Computed values

Q: What does DFT-LDA give for MgZn$_2$Cd$_4$O$_7$ (space group Imm2)?
A: The mixing energy relative to MgZn$_6$O$_7$ and MgCd$_6$O$_7$ in the Imm2 structure is 9.175 meV per atom.